We ran HSE06 on r²SCAN geometries on an In atom (bonded to 6 O at 2.07 to 2.25 Å) in non-crystalline In-Zn oxide of metal composition In:Zn = 1:3 (defect-free, quenched sample 1) (remark: such values missed their lab check, which had only other elements; a learned potential made the glass) and found that its ¹¹⁵In nuclear quadrupole coupling constant (C_Q) is -223 MHz.

When an In atom (bonded to 4 O at 2.06 to 2.24 Å) in amorphous 2:1:1 indium-gallium-zinc oxide (defect-free, quenched sample 2) is calculated with LAK on r²SCAN geometries (remark: such values missed their lab check, which had only other elements; a learned potential made the glass), the ¹¹⁵In nuclear quadrupole coupling constant (C_Q) is 305 MHz.

We ran LAK on r²SCAN geometries on an In atom (bonded to 6 O; 3.98 Å from the defect) at an O vacancy holding one H (charge +1; as H on metal; the missing O was bonded to 2 In and 2 Ga; nearest metals Ga at 2.0 Å, In at 2.1 Å, Ga at 2.3 Å, In at 2.7 Å and Ga at 3.3 Å) in non-crystalline In-Ga oxide of metal composition In:Ga = 3:1 (remark: such values missed their lab check, which had only other elements; a learned potential made the glass) and found that its ¹¹⁵In nuclear quadrupole coupling constant (C_Q) is 157 MHz.

We ran HSE06 on r²SCAN geometries on an In atom (neighbours O at 2.05, 2.08, 2.15, 2.17 and 2.25 Å; nearest metal Ga at 3.01 Å; 2.56 Å from the defect) at interstitial H (charge +1; as a hydroxyl; nearest metals In at 2.5 Å, In at 2.6 Å, Ga at 2.6 Å, In at 2.6 Å and In at 2.7 Å) in non-crystalline In-Ga oxide of metal composition In:Ga = 2:1 (remark: such values missed their lab check, which had only other elements; a learned potential made the glass) and found that its ¹¹⁵In nuclear quadrupole coupling constant (C_Q) is 380 MHz and its quadrupole asymmetry parameter η is 0.40.